First-principles data

LiCu2PS4 (I-42m) | r²SCAN | average volume per atom: 17.8 Å^3/atom
DyCu3Mn4O12 (Im-3) | r²SCAN | average volume per atom: 9.4 Å^3/atom
MnNi4Al3 (Im-3m) | r²SCAN | average volume per atom: 11.9 Å^3/atom
La36W5AsO72 (P-1) | r²SCAN | average volume per atom: 16.0 Å^3/atom
Hg4Se3S (P-4m2) | r²SCAN+rVV10 | average volume per atom: 28.1 Å^3/atom
Cr3Ir7 (C2/m) | r²SCAN | average volume per atom: 13.8 Å^3/atom
Ti3Zn2In2 (Cmmm) | r²SCAN | average volume per atom: 17.8 Å^3/atom
Ba3Ag2S4 (C2/m) | r²SCAN+rVV10 | average volume per atom: 26.2 Å^3/atom
KLiS (P63/mmc) | r²SCAN | average volume per atom: 22.7 Å^3/atom
ZrNb (P4/nmm) | r²SCAN | average volume per atom: 20.6 Å^3/atom
Ag16InGa8Al7Te32 (I-4) | r²SCAN+rVV10 | average volume per atom: 30.4 Å^3/atom
Fe13Ga3 (Pm-3m) | r²SCAN | average volume per atom: 12.0 Å^3/atom
Ti2PtAl3 (Cmmm) | r²SCAN | average volume per atom: 15.4 Å^3/atom
Ga2AlTe3 (C2/m) | r²SCAN | average volume per atom: 32.6 Å^3/atom
MgHgSe2 (P-4m2) | r²SCAN+rVV10 | average volume per atom: 27.4 Å^3/atom
gadolinium triiodide (C2/m) | r²SCAN+rVV10 | average volume per atom: 43.4 Å^3/atom